First-principles data

Calculations on As substituting for S (next to 3 Cr and 1 Ni) in Cr4NiGaS8 [I-4m2] (1 in 16) with PBEsol yield a substitution energy of 1.23 eV. With PET-OMat-S (machine-learned potential), we obtain for hafnium replacing strontium (HfSr) in orthorhombic PdSr2Ba [Cmcm, No. 63] (1/12 substitution) a substitution energy of 1.39 eV. With HSE06, we obtain for gold replacing magnesium (AuMg) in cubic Hg3MgS4 [P-43m, No. 215] (1/4 substitution) a substitution energy of 4.41 eV. Calculations on scandium replacing lanthanum (ScLa) (8-fold site) in monoclinic La2SiO5 [P21/c, No. 14] (1/8 substitution) with SevenNet-l3i5 (machine-learned potential) yield a substitution energy of 1.52 eV. Calculations on Zn substituting for Si in beta-Y2Si2O7 [C2/m] (1 in 6) with PBEsol yield a substitution energy of 9.35 eV. With PBEsol, we obtain for Ag substituting for Zn (9-fold site) in Pt2Zn3Sn2 [P63/mmc] (1 in 18) a substitution energy of 0.76 eV. With HSE06, we obtain for indium replacing zinc (InZn) in tetragonal ZnSr2Te2F2 [P-4m2, No. 115] (1/4 substitution) (remark: doubtful: it includes the strain energy of another functional's geometry) a substitution energy of 1.37 eV. With r2SCAN+SOC, we obtain for iodine replacing selenium (ISe) (site 2 of 4) in trigonal WTa2Se4Te2 [P3m1, No. 156] (1/16 substitution) (remark: doubtful: it includes the strain energy of another functional's geometry) a substitution energy of 0.22 eV. With vdW-DF2, we obtain for Ni substituting for Rh in BaRh3B2 [P6/mmm] (1 in 18) (remark: doubtful: it includes the strain energy of another functional's geometry) a substitution energy of 0.92 eV. Calculations on nickel replacing cobalt (NiCo) (6-fold site) in cubic Co7Hf4Ge6 [Im-3m, No. 229] (1/14 substitution) with LDA (remark: doubtful: it includes the strain energy of another functional's geometry) yield a substitution energy of 0.33 eV. With r2SCAN+D3(BJ), we obtain for carbon replacing zinc (CZn) in wurtzite ZnS [P63mc, No. 186] (1/24 substitution) a substitution energy of 6.73 eV. Calculations on tellurium replacing arsenic (TeAs) (site 1 of 2) in monoclinic B5N3As2 [Cm, No. 8] (1/6 substitution) with HSE06 (remark: doubtful: it includes the strain energy of another functional's geometry) yield a substitution energy of 4.70 eV.